First-principles data

Within ωB97M-V//r2SCAN+rVV10, the reaction Ru(dmbd)(CO)3 → Ru(dmbd)(CO)2* + CO (Ru(dmbd)(CO)3 = tricarbonyl(2,3-dimethylbutadiene)ruthenium) at a full inhibitor layer of butylphosphonic acid (bound by BuPO3H2 + OH* → PC4H10O3* + H2O; 3.4 per nm²), less one molecule per cell, on amorphous SiO2 surface with an OH density of 4.1 nm⁻² (lateral cell area: 1.45 nm²) (remark: not checked against measurements; from a constrained structure, not a true saddle; one patch of a glass that a learned potential made; the constraint may raise the top; the slab has a lower form; the true top may be higher) is found to have a transition-state level, with the zero of energy at the separated reactants of 1.73 eV and an activation barrier from the adsorbed state of 2.66 eV.